| Crystal | Symmetry | System | Theory | Frequency at 50% cumulative lattice thermal conductivity for 100 nm grains [cm⁻¹] | Frequency at 90% cumulative lattice thermal conductivity for 100 nm grains [cm⁻¹] |
|---|---|---|---|---|---|
| melilite-type Ba<sub>2</sub>Ge<sub>2</sub>MgO<sub>7</sub> | - | T = 600 K | r2SCAN | 48 | 364 |
| Cs2Rb2ZnBi2 | R-3m | at 300 K | r²SCAN+rVV10 | 20 | 42 |
| PtF4 | Fdd2 | at 300 K | r2SCAN | 47 | 164 |
| Ge<sub>2</sub>P<sub>4</sub>Sr<sub>3</sub> | P2<sub>1</sub>/c | T = 600 K | r²SCAN+rVV10 | 52 | 96 |
| ErZnAsO | P4/nmm | at 300 K | r2SCAN | 77 | 410 |
| Ag<sub>2</sub>BeSe<sub>4</sub>Si | I-4 | T = 300 K | r2SCAN | 39 | 139 |
| CaGeS<sub>2</sub> | Pmc2<sub>1</sub> | T = 300 K | r2SCAN | 77 | 214 |
| GeRuS | Pmn2<sub>1</sub> | T = 600 K | r2SCAN | 108 | 200 |
| BiCrGaO<sub>6</sub> | P4<sub>2</sub>nm | T = 600 K | r2SCAN | 85 | 226 |
| HfS<sub>2</sub> | P2<sub>1</sub>/m | T = 300 K | r2SCAN | 71 | 235 |
| O<sub>4</sub>SbSc | Cmmm | T = 600 K | r2SCAN | 141 | 364 |
| Cs2Rb2ZnAs2 | R-3m | at 300 K | r²SCAN+rVV10 | 28 | 64 |